r2SCAN+rVV10 gives Nb3P2Te2 [R-3m] a volume of 20.7 Å³ per atom.

DFT-r2SCAN predicts that CaTlF3 [Pnma] has a magnetic moment of 0.00 μB per atom.

r2SCAN+rVV10 gives Ba4BiS5 [I4/m] a largest atomic moment of 0.07 μB, a magnetisation of 0.01 T and a size of the spin polarisation at Fermi level of 7 %.

DFT-HSE06 predicts that NaSbP2S6 [P2_1] has a calculated least direct gap of 3.10 eV.

r2SCAN with spin-orbit coupling gives PbThAc3As3 [Pm-3m] a band gap by r2SCAN with spin-orbit coupling of 0.00 eV.

DFT-r2SCAN gives Li2NaBr3 [Cmc2_1] an electronic permittivity by r2SCAN of 2.51.

r2SCAN+rVV10 predicts that Na3BN2 [C2/m] has a density of 2.20 g/cm³, an energy above competing phases of 35 meV/atom and a cohesive energy of 3.85 eV/atom. Experimentally, Na3BN2 (monoclinic, P21/c) has a density of 2.15 g/cm³ (X-ray density from lattice parameters).

rev-vdW-DF2 gives MgHCl [P4/nmm] a formation energy of -1.04 eV per atom.

DFT-r2SCAN predicts that KNa2LiS2O8 [P-3] has an electronic permittivity of 2.34, a lowest optical vibration of 87 cm⁻¹, a highest vibration at Γ, with the longitudinal shift of 1253 cm⁻¹ and a polar coupling factor 1/ε∞ − 1/ε0 of 0.299.

r2SCAN, from the optical spectrum predicts that MoNbB3 [Cmcm] has a plasma energy of the free electrons of 5.36 eV.

DFT-r2SCAN gives InTe [C2/m] a magnetic moment of 0.00 μB per atom.

DFT-r2SCAN predicts that AlInPt [P4/mmm] has a formation energy of -0.77 eV per atom.

DFT-r2SCAN predicts that InPt2Sb [Pmma] has a magnetic moment of 0.00 μB per atom.

Boltzmann equation in PET-MAD, on a structure that the potential relaxed and DFT didn't gives YBO3 [R-3c] (temperature: 300, grain: 20) a mean lattice thermal conductivity at 300 K by the Boltzmann equation in a learned potential of 6.83 W/(m K), a lattice thermal conductivity in its best direction at 300 K by the Boltzmann equation in a learned potential of 7.17 W/(m K), a lattice thermal conductivity in its worst direction at 300 K by the Boltzmann equation in a learned potential of 6.66 W/(m K), a ratio of the best direction's lattice thermal conductivity to the worst's at 300 K by the Boltzmann equation in a learned potential of 1.08, a mean lattice thermal conductivity with one isotope of each element at 300 K by the Boltzmann equation in a learned potential of 6.90 W/(m K) and a mean width of the phonons, as a share of their frequency, at 300 K by the Boltzmann equation in a learned potential of 1.9 %.

DFT-PBEsol gives SnPd2Mg [Fm-3m] (wavelength: 633, thickness: 10) a contrast of the reflectance between polarisations at 633 nm of 0 points.

DFT-r2SCAN gives α-UNa2O4 (temperature: 300) a lattice thermal conductivity in its best direction at 300 K by the Boltzmann equation in r2SCAN of 7.89 W/(m K), a lattice thermal conductivity in r2SCAN at 300 K in the worst direction of 2.21 W/(m K), a ratio of the lattice thermal conductivity in r2SCAN at 300 K in the best direction to that in the worst of 3.6, a mean lattice thermal conductivity with one isotope of each element at 300 K by the Boltzmann equation in r2SCAN of 4.13 W/(m K), a mean width of the phonons, as a share of their frequency, in r2SCAN at 300 K of 3.5 % and a share of the lattice thermal conductivity that is tunnelling between modes at 300 K by the Boltzmann equation in r2SCAN of 7 %.

DFT-r2SCAN gives Ir2ThBaN2 [P-4m2] a spin polarisation of the current, negative for the minority spin of 0.0 %.

r2SCAN+rVV10 predicts that NaTaSe2 [P63/mmc] has a magnetic moment of 0.00 μB per atom.

r2SCAN+D4 predicts that Cd2LiCl5 [P3m1] has a magnetic moment of 0.00 μB per atom.

r2SCAN, from the optical spectrum predicts that InTl2Sr [P4/mmm] has a plasma energy of the free electrons of 7.26 eV.

DFT-r2SCAN gives Hg2Pr [P6/mmm] a volume of 25.8 Å³ per atom.

PBEsol, harmonic gives CdSe [Fm-3m] (at: X) a lowest optical phonon at Γ (negative if imaginary) by PBEsol of 100 cm⁻¹, a highest phonon at Γ without the LO shift by PBEsol of 100 cm⁻¹, a lowest phonon among the waves that double the cell (negative if imaginary) by PBEsol of -38 cm⁻¹, a most imaginary phonon (negative, or 0 if there is none) by PBEsol of -38 cm⁻¹, a top of the phonon spectrum by PBEsol of 161 cm⁻¹ and a lowest phonon at X (negative if imaginary) by PBEsol of 40 cm⁻¹. When CdSe (wurtzite, P63mc) is measured, the zone-centre TO phonon is 166 cm⁻¹ (single crystal, A1).

Boltzmann equation in r2SCAN predicts that delafossite AlCuO2 [R-3m] (temperature: 300, grain: 20) has a mean lattice thermal conductivity at 300 K by the Boltzmann equation in r2SCAN of 62.88 W/(m K). Experiment gives it a thermal conductivity of 3.5 W/(m K) (delafossite, 298 K).

r2SCAN+D4 predicts that Ga2CdGe2Te2I2 [P-3m1] has a magnetic moment of 0.00 μB per atom.

r2SCAN+D4 predicts that ScSeBr [Pmmn] has a static dielectric constant of 13.4.

DFT-PBE predicts that ReC [P-6m2] has a lowest plasma frequency of any direction of 6.93 eV, a highest plasma frequency of any direction of 7.69 eV, a root-mean-square Fermi velocity of 7.09 10⁵ m/s, a resistivity times mean free path of 7.3 10⁻¹⁶ Ω m², a resistivity times mean free path, along the best axis of 5.9 10⁻¹⁶ Ω m² and a resistivity times mean free path, along the worst axis of 8.3 10⁻¹⁶ Ω m².

r2SCAN+rVV10 predicts that NbTeI [R3m] has a calculated least direct gap of 1.33 eV.

r2SCAN+D4 predicts that ZrCl [R-3m] has a width of the hyperbolic range of photon energy of 0.00 eV, a chroma C* of 7, a lightness L* of 65, a redness a* of -1, a yellowness b* of -7 and a plasmonic quality −ε1/ε2 at 633 nm of 0.00.

r2SCAN+rVV10 gives KScSeS [R-3m] a mass of the electrons' large polaron of 1.041 mₑ, a Fröhlich coupling α of the electrons of 1.75, a binding of the electrons' large polaron of 67.4 meV, a Fröhlich coupling α of the holes of 1.60, a binding of the holes' large polaron of 60.7 meV and a mean energy of the longitudinal polar phonons of 38 meV.

the Bethe-Salpeter equation (on r2SCAN's bands) predicts that KH4ClF4 [P2] (gap: G0W0) has a binding energy of the lowest singlet exciton by the Bethe-Salpeter equation of 2.074 eV, a height of the first bright exciton above the lowest singlet of 0.000 meV, a separation of the lowest singlet from the first that isn't dark of 0.000 meV, a total oscillator strength of the first bright exciton of 0.95 per nm³, a best-polarised oscillator strength of the first bright exciton of 2.9 per nm³ and a height of the lowest singlet exciton above the lowest triplet of 266.6 meV.

DFT-r2SCAN gives CsGaO2 [C2/c] an electronic permittivity of 2.76, a lowest optical vibration at Γ of 14 cm⁻¹ and a highest vibration at Γ, with the longitudinal shift of 661 cm⁻¹.

r2SCAN+rVV10 with independent particles and HSE06's gap, where absorption reaches 1 per μm predicts that BeCsAs [P6_3/mmc] (remark: by direct transitions alone, 0.36 eV above the indirect gap) has a photon energy at which absorption reaches 1 per μm of 1.39 eV.